Calculated properties

DFT (PBE) predicts that Bi substituting for Mg (site 3 of 3) in Mg3CdZn2O6 in P3m1 (1 in 9) (remark: doubtful) has a M_tot per cell of 0.125 μB and a largest atomic spin magnetic moment of 0.013 μB.
r2SCAN+rVV10 predicts that a neutral Al vacancy (site 2 of 2) in GaAl3O6 in R-3 (40-atom cell) has a M_tot per cell of 3 μB and a largest atomic spin magnetic moment of 0.499 μB.
rev-vdW-DF2 gives substitutional bismuth on the magnesium site (Bi_Mg) (site 1 of 2) in trigonal Mg3H4O5 in P-3m1 (1 out of 12) a M_tot per cell of 0.938 μB and a largest atomic spin magnetic moment of 0.276 μB.
r2SCAN meta-GGA gives substitutional mercury on the indium site (Hg_In) (site 1 of 7) in rhombohedral In7As6Sb in R3m (14.3% Hg substitution) (remark: doubtful) a M_tot per cell of 0.228 μB and a largest atomic spin magnetic moment of 0.106 μB.
DFT (PBEsol) predicts that neutral lithium at an interstitial site (Li_i) in pyrite-type magnesium dioxide (periodic cell with 24 atoms) has a M_tot per cell of 0.999 μB and a largest atomic spin magnetic moment of 0.137 μB.
r2SCAN+D4 gives substitutional antimony on the cadmium site (Sb_Cd) (site 2 of 4) in trigonal Cd4Se3Te in P3m1 (1 out of 16) (remark: doubtful: the moment doesn't fit the electron count, so bands are partly filled on this k-mesh) a M_tot per cell of 0.773 μB and a largest atomic spin magnetic moment of 0.221 μB.
DFT (PBE) gives substitutional carbon on the nitrogen site (C_N) (site 1 of 2) in beta-trisilicon tetranitride in P6_3/m (6.25% C substitution) a M_tot per cell of 1 μB and a largest atomic spin magnetic moment of 0.229 μB.
PBE+D3(BJ) predicts that a neutral Ga vacancy in Ga3AlN4 in P-43m (32-atom cell) has a M_tot per cell of 3 μB and a largest atomic spin magnetic moment of 0.694 μB.
DFT (PBE) predicts that substitutional mercury on the aluminum site (Hg_Al) (site 1 of 3) in trigonal InAlN2 in P3m1 (1 out of 9) (remark: doubtful) has a M_tot per cell of 0.500 μB and a largest atomic spin magnetic moment of 0.045 μB.
AM05 predicts that a neutral O vacancy in rutile VO2 in P42/mnm (24-atom cell) (remark: doubtful) has a M_tot per cell of 7.98 μB.
revPBE+D3(BJ) predicts that a neutral cadmium monovacancy (V_Cd) in trigonal CdZn3O4 in P3m1 (periodic cell with 32 atoms) has a M_tot per cell of 1.902 μB and a largest atomic spin magnetic moment of 0.453 μB.
HSE03 predicts that neutral interstitial arsenic (As_i) in CuAu-ordered InAlAs2 in P-4m2 (periodic cell with 32 atoms) has a M_tot per cell of 1 μB and a largest atomic spin magnetic moment of 0.142 μB.